- L12 NiPt3, Ru atom occupying a Ni lattice site (Ru_Ni), 1 in every 8 substituted: SevenNet-0 (machine-learned potential) substitution energy E_sub 0.64 eV
- ordered PbS0.5Se0.5 [P3m1], (11-20) face, 5.0 Å thick layer: DFT-PBEsol surface energy σ 0.20 J m⁻²
- vaesite (NiS2), (001) face, 5.5 Å thick layer: DFT-r2SCAN DOS within ~0.2 eV of EF 0.426 states/eV per atom
- K9Te3HF2 [P-3m1]: DFT-PBEsol crystal density 2.981 g cm⁻³, ⟨dNN⟩ 2.825 Å, lattice parameter along the a axis 7.407 Å, c-axis lattice parameter 9.071 Å, average bond length from F to its 6 closest atoms 2.604 Å, average bond length from H to its 6 closest atoms 2.648 Å
- AlCCrTi [P-3m1], (10-10) face, 5.1 Å thick layer: DFT-PBE (remark: doubtful) E_vac − EF 4.32 eV
- ordered BaZr0.5Ti0.5O3 [Fm-3m], Rb atom occupying a Ba lattice site (Rb_Ba), 1 in every 8 substituted: DFT-PBE substitution energy E_sub 4.28 eV
- Cl6Cs2Ir [Fm-3m], (111) face, 11.7 Å thick layer: DFT-PBE net magnetic moment μ 0.11 Bohr magnetons per atom
- ordered Ga2Al0.5In0.5ScO6 [P1]: DFT-PBE (remark: doubtful: it includes the strain energy of another functional's geometry) formation energy from the elements -2.31 eV/atom
- ferroelectric LiNbO3 [R3c], neutral vacant Li site (Va_Li), 40-atom supercell: DFT-PBEsol cell spin magnetic moment 0.996 Bohr magnetons, maximum local spin moment 0.089 Bohr magnetons
- CaMnFeAs2 [I-4m2], (100) surface, 5.7 Å film: DFT (LDA) (remark: doubtful: it includes the strain energy of another functional's geometry) surface energy σ 1.64 J m⁻²
- ordered PtNiSi0.5Ge1.5 [Pm]: DFT-PBEsol DOS within ~0.4 eV of EF 0.329 states/eV per atom
- MnPtS4, ultrathin sheet: MACE-MPA-0 (machine-learned potential) formation energy from the elements -0.42 eV/atom